- Ta2SnO6 [#2]: r²SCAN G-modulus 36 GPa, Young's modulus (Y) 90 GPa
- V3Zr2ScN3 [#59]: r²SCAN G-modulus 140 GPa, Young's modulus (Y) 347 GPa
- Ga6MoTi [#65]: r²SCAN G-modulus 92 GPa, Young's modulus (Y) 224 GPa
- MgPt2Si [P63/mmc]: r²SCAN G-modulus 58 GPa, Young's modulus (Y) 155 GPa
- Pd4B [#91]: r²SCAN G-modulus 37 GPa, Young's modulus (Y) 103 GPa
- Ni2Zr4N [#227]: r²SCAN G-modulus 75 GPa, Young's modulus (Y) 193 GPa
- Sc3ZrC2NH2 [#160]: r²SCAN G-modulus 114 GPa, Young's modulus (Y) 275 GPa
- Mo2W4LaN9 [#38]: r²SCAN G-modulus 105 GPa, Young's modulus (Y) 273 GPa
- NbInZn2N4 [#6]: r2SCAN+rVV10 G-modulus 66 GPa, Young's modulus (Y) 175 GPa
- Ta3Bi2K2CsO12 [#12]: r²SCAN G-modulus 23 GPa, Young's modulus (Y) 60 GPa
- W2O9B2 [#167]: r²SCAN G-modulus 29 GPa, Young's modulus (Y) 65 GPa
- SnK2S3 [#2]: GGA-PBEsol G-modulus 8 GPa, Young's modulus (Y) 21 GPa
- B4AsP3 [#186]: r2SCAN+rVV10 G-modulus 165 GPa, Young's modulus (Y) 371 GPa
- GaVTiC [#186]: r²SCAN G-modulus 120 GPa, Young's modulus (Y) 292 GPa
- ScCsO2 [#33]: r²SCAN G-modulus 19 GPa, Young's modulus (Y) 51 GPa
- HfErN2 [#166]: r²SCAN G-modulus 173 GPa, Young's modulus (Y) 417 GPa